Simulation summary

[r2SCAN ΔSCF on r2SCAN+rVV10 geometries] hydroxylated wurtzite ZnO(0001), with 5.6 bridging OH per nm², surface Zn atom (bonded to 4 O; 1.4 Å below the adsorbate-free surface's top heavy atom; one of 3 alike) beside intact adsorbed SiMe2(NMe2)2, coverage 0.92 per nm² (remark: its lab check passed, but had no case like this; the slab has an unscreened polarization field; the slab's own field lowers the top's lines by roughly 0.2 eV against the substrate's; a bond of the surface opens): Zn 2p3/2 binding energy shift relative to the substrate peak = 0.22 eV, initial-state contribution to the Zn 2p3/2 core-level shift relative to the substrate peak = 0.06 eV